MgZn3O4 (Imm2), (100) surface, 5.2 Å film by SevenNet-0 (machine-learned potential) -> surface energy 1.04 J/m²
Al₃GaP₄ (Pm) by DFT-r2SCAN -> mean distance from Al to its 4 nearest neighbours 2.370 Å
Ge₃Pt₄Si (Pm) by DFT-PBEsol -> volume 15.9 Å³ per atom
MoTa₂W (Immm) by EAM (force field) -> lowest optical phonon at the zone centre (negative if imaginary) 106.9 cm⁻¹
AlAuLaMg (F4̄3m), neutral La-on-Al antisite (LaAl), 32-atom host supercell, chemical potentials taken from the elemental phases by DFT-PBE -> formation energy 1.09 eV
(110) C₂NTi₂V surface (I4mm), 4.2 Å slab by DFT-PBEsol -> density of states within about 0.2 eV of the Fermi level 0.485 states/eV per atom
hexagonal gallium telluride, 2D slab, 2-layer slab by r2SCAN+D3(BJ) -> ionization energy 5.12 eV; vs measured: GaTe (C2/m): ionisation energy 4.95 eV
AuCSr₂, (001)-cut slab, thickness of about 10 Å, with substitution of the outermost Au by Al by DFT-PBEsol -> mean distance to the nearest neighbour 2.460 Å, height between the outermost atoms 9.434 Å, distance from a replaced site to the nearest atom of the rest of the film 1.906 Å
GaAl2NP2 (I-4m2), (100) surface, 5.5 Å film by DFT-PBE -> surface energy 0.93 J/m²
BrI₃S₄Sb₄ (Pm), neutral vacant S site (VS) (site 3 of 4), simulation box of 24 atoms by DFT (LDA) -> calculated widest gap near the Fermi level 1.319 eV, calculated gap between filled and empty levels 1.319 eV
Al₂As₅Ga₃ (Cm), substitutional P impurity at the As site (PAs) (site 5 of 5), substitution level 1/15 by HSE06@PBE -> calculated widest gap near the Fermi level 1.904 eV, calculated gap between filled and empty levels 1.904 eV; vs measured: Al0.40Ga0.60As (alloy, F-43m): band gap 1.92 eV (film, 296 K, band-edge photoluminescence peak energy, composition by AES)
Cd2AsI (R3m) by DFT-PBEsol (remark: doubtful) -> elastic constant C44 2.90 GPa, Poisson's ratio (Hill average) 0.391, longitudinal speed of sound in a polycrystal 2.530 km/s, transverse speed of sound in a polycrystal 1.069 km/s, elastic Debye temperature 112.5 K
(100) LaNi₂P₂ surface (I4/mmm), 4.0 Å slab by DFT (LDA) -> density of states within about 0.2 eV of the Fermi level 0.606 states/eV per atom
NbSi₆Ta₂ (C222), substitutional Zr impurity at the Nb site (ZrNb), substitution level 1/4 by DFT-PBE -> density of states within about 0.4 eV of the Fermi level 0.306 states/eV per atom
BaHg (Pm-3m), (110) surface, 8.7 Å film by DFT-PBEsol -> mean distance to the nearest neighbour 3.459 Å, distance between the film's outermost nuclei 5.844 Å, shortest distance between two atoms 3.375 Å
(001) Ga₄Ni₃ surface (C2/m), 9.1 Å slab by DFT-PBEsol -> density of states within about 0.2 eV of the Fermi level 0.528 states/eV per atom